Computed values

Task: estimate the DFT-LDA result for SiAl2C (R-3m).
Answer: mean density of states in a window of roughly ±0.2 eV centred on E_F 0.183 states/eV per atom and ⟨v_F⟩ 10.78 10⁵ m/s

Q: What does hybrid DFT (HSE06) give for Pd5Ni2Sb (I4/mmm)?
A: The mean density of states in a window of roughly ±0.2 eV centred on E_F is 0.333 states/eV per atom, the spin polarization around the Fermi energy is -12.72 % and the largest local spin magnetic moment μ_spin is 1.336 μ_B.

Q: What does vdW-DF3-opt1 give for In7Te (Fm-3m) (+1.5% uniaxial strain along [110]) (remark: doubtful: the k-mesh, or the interpolation on it, may be too coarse)?
A: The mean density of states in a window of roughly ±0.2 eV centred on E_F is 0.383 states/eV per atom, the strain energy is 0.546 meV/atom and the σ (uniaxial, tension positive) is 0.449 GPa.

Q: What does DFT (PBEsol) give for MnAu5Sb (P4/mmm)?
A: The mean density of states in a window of roughly ±0.2 eV centred on E_F is 0.438 states/eV per atom, the spin polarization around the Fermi energy is -19.12 %, the largest local spin magnetic moment μ_spin is 4.027 μ_B, the magnetocrystalline anisotropy K per atom (K > 0 for an easy axis) is -0.137 meV/atom, the magnetocrystalline anisotropy energy density (positive for an easy axis) is -1.163 MJ/m³ and the orbital magnetic moment of the most magnetic element is -0.026 μ_B.

Task: estimate the hybrid DFT (HSE06) result for CaMgPd2Si2 (P-3m1).
Answer: mean density of states in a window of roughly ±0.2 eV centred on E_F 0.316 states/eV per atom

Task: estimate the OFR2 result for LaCrC2 (Amm2) (at 8 GPa).
Answer: mean density of states in a window of roughly ±0.2 eV centred on E_F 0.364 states/eV per atom, ⟨v_F⟩ 3.102 10⁵ m/s, spin polarization around the Fermi energy 24.56 % and largest local spin magnetic moment μ_spin 1.749 μ_B

Task: estimate the DFT (r2SCAN) result for LaCuAg3Si2 (Amm2) (+1.5% biaxial strain in the (001) plane).
Answer: mean density of states in a window of roughly ±0.2 eV centred on E_F 0.333 states/eV per atom and avg. in-plane stress (+ = tension) 1.628 GPa

Q: What does r2SCAN+SOC give for MnReB8 (P2/m)?
A: The mean density of states in a window of roughly ±0.2 eV centred on E_F is 0.207 states/eV per atom, the largest local spin magnetic moment μ_spin is 0.881 μ_B and the maximum absolute site-resolved orbital moment m_orb is 0.003 μ_B.

Task: estimate the DFT (PBEsol) result for VZnBi (I4/mmm) (remark: doubtful: the average over energy may be far from the value at the Fermi level itself, and can even change the other way).
Answer: mean density of states in a window of roughly ±0.2 eV centred on E_F 0.699 states/eV per atom

Q: What does DFT-LDA give for Fe7Pd (I4/mmm)?
A: The mean density of states in a window of roughly ±0.2 eV centred on E_F is 1.244 states/eV per atom, the spin polarization around the Fermi energy is -0.17 %, the largest local spin magnetic moment μ_spin is 2.353 μ_B, the magnetocrystalline anisotropy K per atom (K > 0 for an easy axis) is 0.020 meV/atom, the magnetocrystalline anisotropy energy density (positive for an easy axis) is 0.285 MJ/m³ and the orbital magnetic moment of the most magnetic element is 0.037 μ_B.

Task: estimate the hybrid DFT (HSE06) result for DyCuPb (P6_3mc).
Answer: mean density of states in a window of roughly ±0.2 eV centred on E_F 0.114 states/eV per atom, spin polarization around the Fermi energy 41.31 % and largest local spin magnetic moment μ_spin 5.053 μ_B

Q: What does optB88-vdW give for Cd2PtSn (Cmc2_1) (+1% uniaxial strain along [001])?
A: The mean density of states in a window of roughly ±0.2 eV centred on E_F is 0.347 states/eV per atom.

Task: estimate the DFT (r2SCAN) result for Cu7Ag (P-6m2) (+1.5% biaxial strain in the (10-10) plane, other dimensions held).
Answer: mean density of states in a window of roughly ±0.2 eV centred on E_F 0.332 states/eV per atom, strain energy 4.705 meV/atom and avg. in-plane stress (+ = tension) 4.407 GPa

Task: estimate the vdW-DF-cx result for Pt7Cu (Fm-3m) (at 10 GPa).
Answer: mean density of states in a window of roughly ±0.2 eV centred on E_F 1.161 states/eV per atom

Q: What does r2SCAN+rVV10 give for InPbSb (P6_3mc) (-1.5% biaxial strain in the (0001) plane)?
A: The mean density of states in a window of roughly ±0.2 eV centred on E_F is 0.356 states/eV per atom.

Task: estimate the rVV10 result for HfTaSeTe3 (Pm) (-2% biaxial strain in the (001) plane).
Answer: mean density of states in a window of roughly ±0.2 eV centred on E_F 0.486 states/eV per atom, strain energy 7.321 meV/atom and avg. in-plane stress (+ = tension) -2.135 GPa

Task: estimate the rev-vdW-DF2 result for C2GeSi (R3m) (at 8 GPa).
Answer: mean density of states in a window of roughly ±0.2 eV centred on E_F 0.269 states/eV per atom

Task: estimate the DFT (r2SCAN) result for Ca2TaO3 (Immm) (at 12 GPa).
Answer: mean density of states in a window of roughly ±0.2 eV centred on E_F 0.355 states/eV per atom

Q: What does v2-sregTM give for Lu4CS3 (Cmmm)?
A: The mean density of states in a window of roughly ±0.2 eV centred on E_F is 0.257 states/eV per atom.

Task: estimate the DFT (PBEsol) result for AuCuZn2 (Pmmn) (-2.4% biaxial strain in the (001) plane).
Answer: mean density of states in a window of roughly ±0.2 eV centred on E_F 0.285 states/eV per atom, strain energy 3.765 meV/atom and avg. in-plane stress (+ = tension) -2.195 GPa

Q: What does r2SCAN+SOC give for Cu3Au-type PtCu3 (-3% uniaxial strain along [110])?
A: The mean density of states in a window of roughly ±0.2 eV centred on E_F is 0.450 states/eV per atom.

Task: estimate the hybrid DFT (HSE06) result for Fe3Ni2 (P4/mmm) (remark: doubtful: it relaxed to a cell whose proportions differ from the given one's by over 8%).
Answer: mean density of states in a window of roughly ±0.2 eV centred on E_F 0.276 states/eV per atom, spin polarization around the Fermi energy -17.70 % and largest local spin magnetic moment μ_spin 3.452 μ_B
Experiment gives Fe0.6Ni0.4 (alloy, Fm-3m) an ordered moment of 2.44 μB (polycrystal, for Fe, 298 K, disordered, neutron scattering).

Task: estimate the DFT (r2SCAN) result for ordered MnAl1.5Ga1.5 (C222) (+2.4% biaxial strain in the (001) plane, other dimensions held).
Answer: mean density of states in a window of roughly ±0.2 eV centred on E_F 0.406 states/eV per atom, spin polarization around the Fermi energy 6.62 % and largest local spin magnetic moment μ_spin 2.959 μ_B

Task: estimate the vdW-DF-C09 result for V2Nb2CN (P3m1).
Answer: mean density of states in a window of roughly ±0.2 eV centred on E_F 0.474 states/eV per atom

Q: What does DFT (r2SCAN) give for Lu2Ni4InSi3 (P-4m2)?
A: The mean density of states in a window of roughly ±0.2 eV centred on E_F is 0.512 states/eV per atom.

Q: What does DFT (PBEsol) give for AgLi8 (I4/mmm)?
A: The mean density of states in a window of roughly ±0.2 eV centred on E_F is 0.460 states/eV per atom.

Q: What does DFT (r2SCAN) give for Ti5C4N (Immm) (+1.5% biaxial strain in the (010) plane)?
A: The mean density of states in a window of roughly ±0.2 eV centred on E_F is 0.185 states/eV per atom, the strain energy is 8.037 meV/atom and the avg. in-plane stress (+ = tension) is 8.534 GPa.

Task: estimate the TASK result for Mn2CoSi3 (Cmmm) (remark: not the ground state).
Answer: mean density of states in a window of roughly ±0.2 eV centred on E_F 0.499 states/eV per atom, spin polarization around the Fermi energy -18.73 % and largest local spin magnetic moment μ_spin 2.513 μ_B

Q: What does DFT-LDA give for Cr3Co (Pm-3n) (+1.6% uniaxial strain along [001])?
A: The mean density of states in a window of roughly ±0.2 eV centred on E_F is 1.640 states/eV per atom, the spin polarization around the Fermi energy is -3.80 % and the largest local spin magnetic moment μ_spin is 0.380 μ_B.

Q: What does rMS-RPBEl give for PbGeSi (P-3m1) (on the lattice of SnGeSi)?
A: The mean density of states in a window of roughly ±0.2 eV centred on E_F is 0.363 states/eV per atom.

Q: What does DFT (PBEsol) give for YRu3Ni2 (P6/mmm) (on the lattice of YFe3Ni2) (remark: doubtful)?
A: The mean density of states in a window of roughly ±0.2 eV centred on E_F is 0.849 states/eV per atom.

Q: What does optB86b-vdW give for AgCu2I4 (P-42m) (+1% biaxial strain in the (110) plane)?
A: The mean density of states in a window of roughly ±0.2 eV centred on E_F is 0.790 states/eV per atom.